{"formula": "Sn2Pd3Rh3Ge", "sg": "P-62m", "xc": "r2SCAN", "density [g cm⁻³]": 10.75, "E_coh per atom [eV atom⁻¹]": 4.76, "density of states at the Fermi energy [per eV per atom]": 0.59}
{"formula": "Au4Tl2Se3", "sg": "Pmmn", "case": "gap: HSE06, wavelength: 589, thickness: 500", "xc": "an independent-particle absorption spectrum with spin-orbit coupling (PBE, with HSE06's shift)", "calculated energy of the absorption threshold above the fundamental gap, including spin–orbit interaction [eV]": 0.11, "spread of the absorption onset energy E_onset between polarisations (with SOC) [eV]": 0.26, "α_SOC(589 nm) [per μm]": 14.91, "maximum theoretical photovoltaic efficiency of a 500 nm thick absorber layer including spin-orbit coupling [%]": 30.1, "SOC-included refractive index at a wavelength of 589 nm": 4.74, "SOC-included refractive-index anisotropy Δn at 589 nm": 0.883}
{"formula": "Ni4MgB", "sg": "P6/mmm", "xc": "r2SCAN", "density [g cm⁻³]": 6.58, "E_coh per atom [eV atom⁻¹]": 4.59, "density of states at the Fermi energy [per eV per atom]": 0.60}
{"formula": "SnGeTe2", "sg": "R3m", "xc": "r2SCAN+rVV10", "formation energy from the elements [eV atom⁻¹]": -0.1}
{"formula": "ZnCuRbS2", "sg": "I4/m", "xc": "r2SCAN", "net magnetic moment μ [Bohr magnetons per atom]": 0.0}
{"formula": "HgAu2S2", "sg": "C2/m", "xc": "r2SCAN+rVV10", "cell volume per atom [Å³/atom]": 24}
{"formula": "CeNb3O9", "sg": "Ima2", "xc": "r2SCAN", "largest local moment [μB]": 0.83, "volume magnetization μ0M [T]": 0.00, "spin polarization ratio at the Fermi energy (absolute value) [%]": 0.0, "ferromagnetic stabilization energy relative to the lowest competing magnetic order [meV per magnetic atom]": -6}
{"formula": "PdCuS2", "sg": "Pmna", "xc": "r2SCAN", "net magnetic moment μ [Bohr magnetons per atom]": 0.0}